r²SCAN gives ordered Zr0.75Ti0.25Se (Fdd2, No. 43) a mean distance from Zr to its 8 nearest neighbours of 2.910 Å.

HSE06+D3 gives ordered Zr0.75Ti0.25Se3 (Cm, No. 8) a mean distance from Zr to its 8 nearest neighbours of 2.760 Å and a mean distance from Ti to its 8 nearest neighbours of 2.674 Å.